DFT results

D022 Al3Ti (I4/mmm, no. 139), uniaxially strained by -1.6% along [110] / WC / density of states N(E) averaged over approximately E_F ± 0.2 eV: 0.425 states/eV per atom / average Fermi velocity: 4.710 10⁵ m/s